- monoclinic IrPt3Si4 in No. 6, Co_Ir defect, substituted fraction x = 1/4: PET-OMat-S (machine-learned potential) substitution energy 0.48 eV
- rutile-type iridium dioxide, H_O defect, substituted fraction x = 1/16: SevenNet-l3i5 (machine-learned potential) substitution energy 3.07 eV
- tetragonal Si3Ge in No. 115, As_Si defect (next to 2 Ge and 2 Si), substituted fraction x = 1/24: PBEsol substitution energy 0.43 eV
- trigonal HfTi2C3 in No. 164, Na_Hf defect, substituted fraction x = 1/4: r²SCAN substitution energy 7.34 eV
- triclinic MoReS4 in No. 2, P_S defect (site 3 of 4), substituted fraction x = 1/16: SCAN (remark: doubtful: it includes the strain energy of another functional's geometry) substitution energy 0.39 eV
- rhombohedral Ta3CN2 in No. 155, Ti_Ta defect, substituted fraction x = 1/12: PBEsol substitution energy -0.10 eV
- willemite-II silicon nitride, C_N defect, substituted fraction x = 1/16: PBE substitution energy 2.86 eV
- trigonal HfSnS2Se2 in No. 156, Sb_S defect (next to 3 Hf), substituted fraction x = 1/8: PBE+D3(BJ) substitution energy 3.06 eV
- orthorhombic HfTiZr2O8 in No. 21, Sb_Zr defect, substituted fraction x = 1/6: PET-OMat-S (machine-learned potential) substitution energy 6.91 eV
- WSe2, Br substituting for Se in a sheet, 1 in 24: PBE (remark: doubtful: it includes the strain energy of another functional's geometry) substitution energy 1.71 eV
- orthorhombic W3MoS4Se4 in No. 25, Sb_Se defect (site 1 of 2), substituted fraction x = 1/8: SevenNet-0 (machine-learned potential) (remark: doubtful: it includes the strain energy of another functional's geometry) substitution energy 1.05 eV
- trigonal Nb4WCN4 in No. 156, P_C defect, substituted fraction x = 1/4: r²SCAN substitution energy 0.86 eV
- LiIO3 in P3, W substituting for I, 1 in 6: r²SCAN substitution energy -4.00 eV
- alpha-Ti in P63/mmc, Mo substituting for Ti, 1 in 36: AM05 (remark: doubtful: it includes the strain energy of another functional's geometry) substitution energy 0.65 eV
- rhombohedral potassium bromide in No. 166, S_Br defect, -2.4% (111) epitaxial strain, dopant fraction 1/16: MACE-MPA-0+D3(BJ) (machine-learned potential) substitution energy 2.66 eV
- 1T-rhodium ditelluride in No. 164, Br_Te defect, substituted fraction x = 1/18: LDA (remark: doubtful: it includes the strain energy of another functional's geometry) substitution energy -0.73 eV
- ZnCdTe2 in P-4m2, Bi substituting for Zn, 1 in 8: PBEsol (remark: doubtful: it includes the strain energy of another functional's geometry) substitution energy 1.84 eV
- orthorhombic InGa2As3 in No. 44, Si_As defect (next to 3 Ga and 1 In), substituted fraction x = 1/15: PBEsol+D3(BJ) (remark: doubtful: it includes the strain energy of another functional's geometry) substitution energy 1.30 eV
- rock-salt titanium mononitride in No. 225, Ta_Ti defect, substituted fraction x = 1/16: PBE substitution energy 1.53 eV
- monoclinic Mg4ZnO5 in No. 12, As_O defect (next to 5 Mg and 1 Zn), substituted fraction x = 1/15: SevenNet-l3i5+D3(BJ) (machine-learned potential) substitution energy 8.25 eV
- cubic CaHgBi in No. 216, Mg_Hg defect, substituted fraction x = 1/8: PBEsol substitution energy 0.15 eV
- cubic SrTiO3 in Pm-3m, Ni substituting for Ti, 1 in 8: LDA substitution energy 8.20 eV
- tantalum(IV) sulfide, Bi_Ta defect in a sheet, biaxially strained in plane by +4%, doped at 1 in 12: r²SCAN+SOC (remark: doubtful: it includes the strain energy of another functional's geometry) substitution energy 3.02 eV
- rhombohedral aluminium oxide in No. 148, P_O defect, substituted fraction x = 1/24: PBEsol (remark: doubtful: it includes the strain energy of another functional's geometry) substitution energy 8.76 eV
- rhombohedral BFO in No. 161, Sn_Fe defect, substituted fraction x = 1/6: PBE substitution energy -0.20 eV
- trigonal Hg3S2Te in No. 156, In_Hg defect (next to 3 S and 1 Te), substituted fraction x = 1/12: r²SCAN+rVV10 substitution energy -0.72 eV
- cubic Al4P3N in No. 215, C_P defect, substituted fraction x = 1/12: LDA (remark: doubtful: it includes the strain energy of another functional's geometry) substitution energy 1.99 eV
- orthorhombic VWN2 in No. 44, Nb_V defect, substituted fraction x = 1/8: SevenNet-0 (machine-learned potential) substitution energy 0.64 eV
- C15 HfZn2, Zr_Hf defect, substituted fraction x = 1/8: MACE-MPA-0 (machine-learned potential) substitution energy -0.25 eV
- In2Ga3AlSb6 in P3m1, Ge substituting for Sb (site 6 of 6), 1 in 18: MACE-MPA-0 (machine-learned potential) substitution energy 0.66 eV
- tetragonal Si3C2Ge in No. 119, P_Ge defect, substituted fraction x = 1/5: MACE-MPA-0 (machine-learned potential) (remark: doubtful: it relaxed to a cell whose proportions differ from the given one's by over 8%) substitution energy -0.47 eV
- trigonal TaNbSi2C4 in No. 156, Ga_Si defect (site 1 of 2), substituted fraction x = 1/8: PW91 (remark: doubtful: it includes the strain energy of another functional's geometry) substitution energy 0.66 eV